Computed values

Co2WNb3Si4 [C2] was studied in HSE06 hybrid DFT, where its computed band gap equals 0.0 eV. Within WC, Zn3CoLa [Pm-3m] (at p = 5 GPa) is found to have a computed band gap of 0.0 eV. Within DFT (PBEsol), Tl4CdHgSi2S8 [P-42m] is found to have a computed band gap of 0.9 eV. Within HSE06 hybrid DFT, AlMo2Nb3 [P4/mmm] is found to have a computed band gap of 0.0 eV. Ce2S2Te [P-3m1] was studied in PBEsol+SOC, where its computed band gap equals 0.0 eV. ordered Mg0.25Cd0.5Zn0.25O [Pmm2] was studied in r2SCAN+D4, where its computed band gap equals 0.4 eV. Within HSE06 hybrid DFT, TiZr2CN2 [P3m1] (under +2.4% shear between [0001] and [1-100]) is found to have a computed band gap of 0.0 eV. Within CAM-B3LYP, PdNiCa2O6 [R-3] (ordering with R-3 symmetry, 0% of pairs unlike) is found to have a computed band gap of 5.5 eV. Within HISS, C22H19NOSe [P1] is found to have a computed band gap of 3.5 eV. Experimentally, unstrained Bi2Te3 (phase not stated) has a band gap of 0.15 eV (approximate value). Within HSE06+D3, Bi2Te3 [P-3m1] (biaxial ε∥ = +1%, (0001) plane) is found to have a computed band gap of 1.0 eV. ErSBr [Pmmn] was studied in TASK, where its computed band gap equals 0.5 eV. NiRh5Ir4 [P4/mmm] (-1.5% [001] uniaxial strain) was studied in mBEEF, where its computed band gap equals 0.0 eV. Within HISS, NbNiSi3 [Cmmm] (+1.6% uniaxial strain along [001], other dimensions held) is found to have a computed band gap of 0.0 eV. Cu7Ni5 [P3m1] (biaxial ε∥ = -1.2%, (0001) plane) was studied in vdW-DF2, where its computed band gap equals 0.0 eV. Within r2SCAN meta-GGA, Co5Ni [Cmmm] (+1.6% uniaxial strain along [100], other dimensions held) is found to have a computed band gap of 0.0 eV. ordered Cu5Al0.5In0.5 [P-62m] (biaxial ε∥ = -2%, (0001) plane) was studied in r2SCAN meta-GGA, where its computed band gap equals 0.0 eV.